Formula; Symmetry; Theory; Shortest distance from Rb to its first shell of neighbours [Å]; Longest distance from Rb to its first shell of neighbours [Å]
BrF₃PdRbTl; No. 6; r²SCAN; 2.811; 2.929
Rb3NaAuICl2; Pm; HSE; 3.236; 3.681
Rb2CuAgZn2Se4; C2/m; r²SCAN; 3.553; 4.462
KRbSnZn; No. 11; HSE; 3.809; 4.750